DFT results

With RPBE//rev-vdW-DF2, we obtain for the reaction Co(tmeda)Cl2(g) + 2/3 BH3(g) → Co(s) + CH3N(CH3)CHCHN(CH3)CH3(g) + 2/3 BCl3(g) + 2 H2(g) (tmeda: tetramethylethylenediamine) (remark: this method missed its lab check, putting depositions too far uphill) a ΔE_elec of reaction of -0.04 eV, a ΔG_rxn (200 °C, each gas at 1 bar) of -1.62 eV, a ΔG_rxn (300 °C, each gas at 1 bar) of -1.88 eV and a ΔG_rxn (400 °C, each gas at 1 bar) of -2.13 eV.
Calculations on cubic BN (F-43m) doped with S on 3.12% of the N sites (2.7×10²¹ cm⁻³) (periodic array of neutral dopants, at the undoped r2SCAN lattice, no spin-orbit coupling) with TASK on r2SCAN geometries (remark: not checked against measurements) yield a band velocity at EF normalised to the undoped value after correction for band folding by the dopant array of 0.96, an unfolded-band spectral weight at kF of 95 %, a contribution of sulfur orbitals to the band on the Fermi surface (FS) of 8.9 % and a site-projected band weight at the Fermi surface (replaced atom, before doping) of 1.2 %.
With HSE06 ΔSCF on r2SCAN+rVV10 geometries, we obtain for a C atom (in a molecule with no bond to the surface; bonded to 2 H and 2 C; one of 2 alike) of intact adsorbed 3-hexyne on α-Al2O3 (0001) (hydroxylated, bridging OH: 15.3 nm⁻²) (coverage 0.73 per nm²) an EB(C 1s) (adsorbate-free surface E_vac = 0, calibrated to one experimental line) of 290.25 eV.
With HSE06 ΔSCF on r2SCAN geometries, we obtain for a defect pair of a Ga-for-Zr substitution and a La-for-Zr substitution in baddeleyite (zirconium oxide) (charge -2, atom: O with 3 Zr at 2.03 to 2.13 Å, 2.9 Å from the defect) (remark: such values missed their lab check) an O 1s binding energy shift with respect to the corresponding site in the pristine bulk of -1.12 eV and a ΔEB(O 1s) relative to the perfect-crystal O site average of -0.87 eV.
Calculations on a Si atom (bonded to 4 Si at 2.31 to 2.36 Å; 2.4 Å from the defect's centre; 4.8 Å into the Si from the interface) at a Si vacancy (charge +1; spin moment 1 μB; 3.4 Å into the Si from the interface) in a stack of (001)Si/SiO2 structure (model no. 3) with HSE06 ΔSCF (remark: atoms' shifts narrowly missed their lab check; one small model of the interface; the mean of any spin-split line; atoms move off their sites; the defect has rebonded away from its first site; the frozen core made Si's shifts 12% too large in test molecules) yield a silicon 2p core-electron binding energy relative to its average inside the Si with the defect absent of 0.14 eV.
With rev-vdW-DF2, we obtain for the reaction Rh(acac)(cod)* → Rh(cyclo[CH2CH2CHCHCH2CHCHCH])(acac)* + H* on Rh(111) precovered with 4.5 C2H5 per nm² (1.57 nm² cell, acac: acetylacetonate, cod: 1,5-cyclooctadiene) (remark: this method missed its lab check on clean surfaces' barriers; it binds differently on the clean surface) an ETS(covered) − ETS(clean), both relative to the gas phase of 2.02 eV.
With r²SCAN, we obtain for a Si dangling bond (backed by three C) with added S near the interface of nitrided SiO2 on the polar faces of 4H-SiC (0.7 Å into the 4H-SiC from interface 1, the Si face, (0001), of 4H-SiC against nitrided SiO2) (remark: one site in one model; the site was built around H, so may be tight; a lower structure may be missing; the passivant also bonds to other atoms; not checked against measurements) a binding energy of S relative to a free S atom (positive if bound), charge state +1 before and after binding of 2.44 eV and an E_bind relative to an isolated S atom (Fermi energy at the 4H-SiC VBM, positive for exothermic binding) of 2.44 eV.
With DD-PBE0 on HSE06 geometries, we obtain for a defect pair of a Ga-for-Al substitution and a Li-for-Al substitution in 2H-aluminium nitride (charge 0, spin 1, about Cs symmetry, nucleus: Al with 4 N at 1.87 to 1.91 Å, 4.62 Å from the atom with the most spin, mean of 2 alike) (remark: the isotropic part lacks core polarization) a ²⁷Al isotropic hyperfine coupling constant of -13.2 MHz and a b(²⁷Al) = (A∥ − A_iso)/2 of 0.56 MHz.